Calculations on Ag₄HfS₄ (space group I4̄2m) (using the Au₄HfS₄ cell parameters) with DFT-PBE yield a mean distance to the nearest neighbour of 2.496 Å and a mean distance from the Ag site to its first shell of neighbours of 2.642 Å.